DFT results

trigonal C2 Ga2 Mn1 V3 [No. 156], neutral C vacancy defect (Va_C) (next to 6 V), 32-atom cell by r2SCAN (remark: doubtful) → cell spin magnetic moment 11.51 Bohr magnetons
trigonal Br6 Hg1 Rb1 Sc1 (11-20) surface [No. 149], 3.5 Å film by HSE06 → computed minimum direct energy gap 4.332 eV
trigonal Ca1 O6 Se1 Sn1 [No. 149] by r2SCAN → m_e* 0.48 m0
orthorhombic Ge2 O8 Sn1 Ti1 [No. 71] by r2SCAN → m_e* 1.13 m0
rhombohedral Al1 Pt1 Sr2 [No. 160] by MACE-MPA-0 (machine-learned potential) → bulk modulus B_0 24 GPa
hexagonal Ge1 Ir1 Ti1 (11-20) surface [No. 187], 8.5 Å film by optB88-vdW → N(E) within ~0.2 eV of E_F 1.004 states/eV per atom
monoclinic As5 Ga7 P2 [No. 8], neutral antisite As on the P sublattice (AsP) (site 2 of 2), 28-atom cell, from the pure elements by r2SCAN → formation energy 0.1 eV
Cs2AgAs [Cmcm], neutral Cs interstitial, 32-atom cell, from the pure elements by SevenNet-0 (machine-learned potential) → formation energy 1.5 eV
orthorhombic BeSiN2 [Pna21], (010) surface, 11.5 Å film by r2SCAN → computed E_g 3.9 eV
tetragonal Ce1 Mg2 Si2 [No. 123], substitutional Sr on the Ce site (SrCe), 25% Sr by v2-sregTM → N(E) within ~0.4 eV of E_F 0.774 states/eV per atom, spin polarisation in the vicinity of the Fermi level 50.02 %, cell spin magnetic moment 2.788 Bohr magnetons, maximum local spin moment 0.847 Bohr magnetons
cubic Hf6 N1 Zr2 (111) surface [No. 225], 5.1 Å film by HSE06 (remark: doubtful: it includes the strain energy of another functional's geometry) → E_surf 1.8 J/m^2
triclinic Ag1 Ca2 Mg1 Sr2 [No. 2] by r2SCAN → N(E) within ~0.4 eV of E_F 0.910 states/eV per atom